Calculated properties

DFT (PBEsol) gives Cu$_{2}$CdMnCl$_{6}$ [R3] (remark: doubtful) a lattice constant c of 18.43 Å.
DFT (PBEsol) predicts that Mg$_{5}$Zn$_{2}$O$_{7}$ [R$\bar{3}$m] (under uniaxial strain of +4.5% in the [11$\bar{2}$0] direction) has a lattice constant c of 50.80 Å, a theoretical density of 4.457 g/cm^3, an average nearest-neighbor distance of 2.076 Å, a smallest first-neighbour distance of magnesium of 2.073 Å, a maximum distance from Mg to its first-shell neighbors of 2.161 Å and an average transverse strain of -0.926 %.